Simulation summary

## Au2 Zn2 Zr1 (Cmcm)
r2SCAN results
spectral reflectance R(λ) at 450 nm: 48 %
spectral reflectance R(λ) at 550 nm: 54 %
spectral reflectance R(λ) at 633 nm: 54 %
spectral reflectance R(λ) at 650 nm: 53 %

## Ca4 Cu1 Mg3 (P4/mmm)
r2SCAN results
spectral reflectance R(λ) at 450 nm: 57 %
spectral reflectance R(λ) at 550 nm: 55 %
spectral reflectance R(λ) at 633 nm: 62 %
spectral reflectance R(λ) at 650 nm: 63 %